First-principles data

With r²SCAN, we obtain for MgS in R3m a high-frequency dielectric constant of 3.76, an ionic dielectric constant of 2.54, a refraction index of 1.94, a linear birefringence of 0.014, an optical reflectivity at photon energies below E_g of 0.102 and an electronic polarizability α_e of 5.19 Å³ per formula unit. Experiment gives MgS (Fm-3m) a refractive index of 2.268 (at 589 nm, 298 K). Experiment gives MgS (rock salt, Fm-3m) an electronic permittivity of 5.1.

With HSE06+SOC, we obtain for hole carriers in defect chalcopyrite cadmium indium telluride a thermopower S with 1e+18 carriers/cm³ at 900 K of 624 μV K⁻¹, a thermopower S with 1e+19 carriers/cm³ at 900 K of 427 μV K⁻¹, a thermopower S with 1e+20 carriers/cm³ at 900 K of 242 μV K⁻¹ and a thermopower S with 1e+21 carriers/cm³ at 900 K of 93 μV K⁻¹.

With r²SCAN+SOC, we obtain for electrons in CuAuAl2Te4 in I-4 a thermopower S with 1e+18 carriers/cm³ at 900 K of -449 μV K⁻¹, a thermopower S with 1e+19 carriers/cm³ at 900 K of -277 μV K⁻¹ and a thermopower S with 1e+20 carriers/cm³ at 900 K of -193 μV K⁻¹.

Calculations on scandia (Sc₂O₃) in R3̄c with r²SCAN yield a total (electronic + ionic) dielectric constant of 19.0. In the lab, Sc2O3 (phase not stated) shows a static permittivity of 14 (single crystal, 298 K, 50 Hz to 50 kHz).

Calculations on tricadmium silicate (Cd₃SiO₅) in P4/nmm with HSE06 yield a high-frequency dielectric constant of 3.75, a refraction index of 1.94, a linear birefringence of 0.016, an optical reflectivity at photon energies below E_g of 0.102 and an electronic polarizability α_e of 13.3 Å³ per formula unit.

Calculations on RuP₃O₉ in C2/c with HSE06 yield a high-frequency dielectric constant of 2.97, a refraction index of 1.72, a linear birefringence of 0.018, an optical reflectivity at photon energies below E_g of 0.070 and an electronic polarizability α_e of 15.3 Å³ per formula unit.

With r²SCAN, we obtain for Ni₂Zn₃Si in Fd3̄m a zero-point volume expansion of 0.60 % of volume, a 300 K volume of 12.56 Å³/atom, a theoretical density at a temperature of 300 K of 7.53 g/cm³, a bulk modulus K_0 in the static approximation of 152 GPa, an inverse compressibility at 0 K of 148 GPa and an inverse compressibility at room temperature of 143 GPa.

With r²SCAN+U, we obtain for Ca₂MnZrO₆ in P2₁/c (temperature: 600 K) a frequency at 50% cumulative lattice thermal conductivity for 100 nm grains of 97 1/cm and a frequency at 90% cumulative lattice thermal conductivity for 100 nm grains of 350 1/cm.